Simulation summary

rhombohedral IGZO (ZnInGaO₄) (R3m), Mg atom occupying a Zn lattice site (Mg_Zn), ordered host, defect in charge state 0; HSE06 hybrid DFT; minimum principal value of the onsite force-constant tensor Φ_ii of the magnesium atom: 10.5 eV/Å²; intermediate principal on-site spring constant k_mid of magnesium: 13.1 eV/Å²; Mg self-force constant along the stiffest principal axis: 13.1 eV/Å²